{"compound": "a shorted capacitor of wurtzite AlN (0001) between W(110) electrodes", "system": "8 cation planes thick, bcc W strained to fit the film, abrupt single-domain model, polarized from bottom to top, with one N vacancy in the outermost layer at the top interface, one per 42 Å², neutral cell, planes counted from the interface that the polarization points away from", "method": "r2SCAN+rVV10", "remark": "not checked against measurements", "cation–anion polar displacement along the film normal in cation plane 7 [angstrom]": 0.60}
{"compound": "a shorted capacitor of tetragonal (P4mm) PbTiO3 (001) between Ru-ended RuAl(001) electrodes", "system": "16 cation planes thick, ending in TiO2 below and PbO above, CsCl-type RuAl strained to fit the film, abrupt single-domain model, polarized toward the top interface, planes counted from the interface that the polarization points away from", "method": "r2SCAN+rVV10", "remark": "not checked against measurements; the electrode is strained by up to 8.0%", "cation–anion polar displacement along the film normal in cation plane 7 [angstrom]": 0.33, "cation–anion polar displacement along the film normal in cation plane 8 [angstrom]": 0.45, "cation–anion polar displacement along the film normal in cation plane 9 [angstrom]": 0.33, "cation–anion polar displacement along the film normal in cation plane 10 [angstrom]": 0.46, "cation–anion polar displacement along the film normal in cation plane 11 [angstrom]": 0.33, "cation–anion polar displacement along the film normal in cation plane 12 [angstrom]": 0.46}
{"compound": "a shorted capacitor of wurtzite Al0.67Sc0.33N (0001) between Rh(111) electrodes", "system": "8 cation planes thick, ordered alloy with zigzag chains of the rarer cation, fcc Rh strained to fit the film, abrupt single-domain model, polarized from bottom to top, with one N moved from the film's outermost layer into the electrode at the bottom interface, one per 83 Å², neutral cell, planes counted from the interface that the polarization points away from", "method": "r2SCAN+rVV10", "remark": "not checked against measurements", "cation–anion polar displacement along the film normal in cation plane 7 [angstrom]": 0.50, "cation–anion polar displacement along the film normal in cation plane 8 [angstrom]": 0.55}
{"compound": "wurtzite-type Zn₀.₆₇Mg₀.₃₃O(0001) capacitor with Zr-terminated ZrN(111) electrodes at zero bias", "system": "8 cation planes, ordered alloy with zigzag chains of the minority cation, rock-salt ZrN strained to the film, single domain, planes counted from the interface the polarization points away from", "method": "r2SCAN+rVV10", "remark": "not checked against measurements; an interface reacted", "cation–anion polar displacement along the film normal in cation plane 7 [angstrom]": 0.63, "cation–anion polar displacement along the film normal in cation plane 8 [angstrom]": -1.99}